[a mean-field microkinetic model on RPBE//rev-vdW-DF2 (worse than guessing on published processes)] plasma-free ALD of Rh metal on Rh(111) with [RhCl(CO)2]2 and O2, doses: 10 Pa for 2 s then 100 Pa for 10 s, with 5 s purges (remark: this model missed its lab check; the model has no sink for the precursor's carbon, so any that stays limits growth; unlimited, CVD-like growth from an endless supply of gas; the outcome rests on a by-product's vapour pressure, which is very unsure): net Rh growth per cycle (400 °C) = 2400 atoms/nm²